## an O vacancy with added 2 H near the interface of amorphous SiO2 on monolayer MoS2, 1.8 Å into the amorphous SiO2 from interface 1
HISS results
remark: one site in one model; not checked against measurements
binding energy (positive if bound) relative to 2 free H atoms (charge 0 before and after): 6.29 eV
binding energy (positive if bound) relative to 2 free H atoms (Fermi level at mid-gap of monolayer MoS2): 6.29 eV
binding energy (positive if bound) relative to 2 free H atoms (Fermi level at the CBM of monolayer MoS2): 6.29 eV

## an O vacancy with added 2 H near the interface of amorphous Hf0.5Zr0.5O2 on amorphous SiO2, 1.2 Å into the amorphous Hf0.5Zr0.5O2 from interface 1
HISS results
remark: one site in one model; a nearby site is lower; a lower state of another sort isn't counted; a lower structure may be missing; the passivant doesn't stay bonded at the defect; its depth differs with its charge; not checked against measurements
binding energy (positive if bound) relative to 2 free H atoms (Fermi level at the VBM of amorphous Hf0.5Zr0.5O2): 11.19 eV
binding energy (positive if bound) relative to 2 free H atoms (Fermi level at mid-gap of amorphous Hf0.5Zr0.5O2): 5.08 eV

## V_Si with 2 H atoms added, near the interface of Si$_4$O$_5$N$_2$ on Si(001), at a depth of 1.0 Å in the Si from interface 1
hybrid DFT (HSE06) results
remark: one site in one model; its rebonding leaves an atom further out short of a bond; not checked against measurements
binding energy (positive if bound) relative to 2 free H atoms (charge +2 before and after): 5.68 eV

## V_Si with 2 H atoms added, near the interface of Si$_3$N$_4$ on Si(001), at a depth of 1.2 Å in the Si from interface 1
hybrid DFT (HSE06) results
remark: one site in one model; includes a wider rearrangement of the stack; the carrier is trapped on other atoms nearby; not checked against measurements
binding energy (positive if bound) relative to 2 free H atoms (charge -1 before and after): 4.99 eV
binding energy (positive if bound) relative to 2 free H atoms (charge -2 before and after): 4.49 eV
binding energy (positive if bound) relative to 2 free H atoms (Fermi level at mid-gap of Si): 6.49 eV
binding energy (positive if bound) relative to 2 free H atoms (Fermi level at the CBM of Si): 5.82 eV